{"formula": "gaseous HfBr", "case": "name: hafnium monobromide", "xc": "ωB97M-V//ωB97X-D3(BJ)", "remark": "spin-contaminated", "Hf 5d character of the orbital vacated on vertical ionization [%]": 79, "Hf 6s character of the orbital vacated on vertical ionization [%]": 11, "share of the vertical-ionization hole orbital not accounted for by the isolated atoms' occupied shells [%]": 10, "r_rms of the orbital vacated on vertical ionisation [angstrom]": 1.4}
{"formula": "gaseous Hf(NH2)3", "case": "name: triamidohafnium", "xc": "ωB97M-V//ωB97X-D3(BJ)", "Hf 5d character of the orbital vacated on vertical ionization [%]": 56, "Hf 6s character of the orbital vacated on vertical ionization [%]": 38, "share of the vertical-ionization hole orbital not accounted for by the isolated atoms' occupied shells [%]": 5, "r_rms of the orbital vacated on vertical ionisation [angstrom]": 1.8}